1. AlAs/Al0.9375Ga0.0625P on GaAs0.75P0.25(001): HSE06 + SOC conduction band offset E<sub>c</sub>(Al<sub>0.9375</sub>Ga<sub>0.0625</sub>P) − E<sub>c</sub>(AlAs) -0.320 eV, valence band offset E<sub>v</sub>(AlAs) − E<sub>v</sub>(Al<sub>0.9375</sub>Ga<sub>0.0625</sub>P) 0.411 eV, theoretical band gap E<sub>g</sub> of AlAs 1.888 eV, theoretical band gap E<sub>g</sub> of Al<sub>0.9375</sub>Ga<sub>0.0625</sub>P 1.980 eV
2. P2<sub>1</sub>/c Ba<sub>2</sub>TiO<sub>4</sub>(10-1) on Fm-3m CsF(110): r2SCAN+rVV10 with HSE06 band edges valence band offset E<sub>v</sub>(Ba<sub>2</sub>TiO<sub>4</sub>) − E<sub>v</sub>(CsF) 2.39 eV, conduction band offset E<sub>c</sub>(Ba<sub>2</sub>TiO<sub>4</sub>) − E<sub>c</sub>(CsF) 0.81 eV
3. largely disordered NiZr on amorphous HfSiO4: DFT-r2SCAN (remark: a learned potential made the glass) work function of the separated electrode 3.363 eV, ideal work of separation with unrelaxed surfaces 2.700 J/m²
4. F-43m ZnTe(110) on P4/nmm Ba2OTe(001): r2SCAN+rVV10 work of separation per unit area 0.26 J/m², shortest film–substrate distance 2.64 Å, interfacial dipole energy 0.88 eV